DFT results

Lu2YSc3O9 (space group P3m1), under biaxial strain of +1.5% in the (0001) plane
functional: r2SCAN meta-GGA
perpendicular strain ε⊥ along the (0001) normal: -1.722 %

AlBN2 (space group P3m1), +4.5% biaxial strain in the (0001) plane
functional: GGA-PBEsol
perpendicular strain ε⊥ along the (0001) normal: -1.712 %

VMoS2Se2 (space group P-6m2), +0.8% biaxial strain in the (0001) plane
functional: PBE+D3(BJ)
perpendicular strain ε⊥ along the (0001) normal: -0.312 %

ordered GaTe0.5Se0.5 (space group P-3m1), under biaxial strain of +1% in the (0001) plane
functional: PBE+D3(BJ)
perpendicular strain ε⊥ along the (0001) normal: -0.579 %

hexagonal LiO (space group P63/mmc), +1.5% biaxial strain in the (0001) plane
functional: GGA-PBEsol
perpendicular strain ε⊥ along the (0001) normal: -0.243 %

Ni6GaSn (space group P-6m2), under biaxial strain of +3.6% in the (0001) plane
functional: GGA-PBE
perpendicular strain ε⊥ along the (0001) normal: -2.707 %

Sb2Se2Te (space group R-3m), +2% biaxial strain in the (0001) plane
functional: PBE+D3(BJ)
perpendicular strain ε⊥ along the (0001) normal: -2.248 %

WMo2CrN4 (space group P3m1), under biaxial strain of -1% in the (0001) plane
functional: GGA-PBE
remark: doubtful
perpendicular strain ε⊥ along the (0001) normal: 0.544 %

PtCu4 (space group R-3m), +0.5% biaxial strain in the (0001) plane
functional: r2SCAN meta-GGA
perpendicular strain ε⊥ along the (0001) normal: -0.410 %

ordered Ga0.5Al0.5N (space group R-3m), under biaxial strain of -1% in the (0001) plane
functional: GGA-PBEsol
perpendicular strain ε⊥ along the (0001) normal: 0.266 %

CaCdZnS3 (space group P3m1), under biaxial strain of -1% in the (0001) plane
functional: GGA-PBE
perpendicular strain ε⊥ along the (0001) normal: 0.753 %

Mo3InTe3 (space group P6_3/m), under biaxial strain of -3% in the (0001) plane
functional: r2SCAN meta-GGA
perpendicular strain ε⊥ along the (0001) normal: 0.795 %

Si5Ge3Sn2 (space group R3m), -1.5% biaxial strain in the (0001) plane
functional: GGA-PBE
perpendicular strain ε⊥ along the (0001) normal: 0.619 %

Cu2InAlO4 (space group P-3m1), under biaxial strain of +0.8% in the (0001) plane
functional: GGA-PBEsol
perpendicular strain ε⊥ along the (0001) normal: -0.395 %

schuetteite (Hg3SO6) (space group P3_121), under biaxial strain of +2.4% in the (0001) plane
functional: r2SCAN+D3(BJ)
perpendicular strain ε⊥ along the (0001) normal: -2.946 %

PbZnBiCl (space group P-6m2), under biaxial strain of -1% in the (0001) plane
functional: rev-vdW-DF2
perpendicular strain ε⊥ along the (0001) normal: 0.347 %